Computed values

orthorhombic Ti3WRu4 (space group Pmmm)
functional: r²SCAN
theoretical density: 10.46 g/cm^3
avg. NN distance rNN: 2.652 Å
cell length a: 3.047 Å
b-axis length: 4.365 Å
cell parameter along the c axis: 8.731 Å
mean distance d_avg of the 8 nearest atoms from the W site: 2.673 Å

tetragonal ScHfTi2Sb2 (space group I4mm)
functional: LDA
density of electronic states g(E) within roughly 0.4 eV on either side of the Fermi level: 0.871 states/eV per atom